First-principles data

According to PBE+D3(BJ), CuScAsCl [R3m] has a cell length a of 3.838 Å, a unit cell dimension c of 20.83 Å, a calculated density of 4.104 g/cc and a nearest-neighbor distance averaged over all atoms of 2.457 Å. At the PBE level, CoAl7 [P-6m2] shows a calculated band gap of 0.0 eV.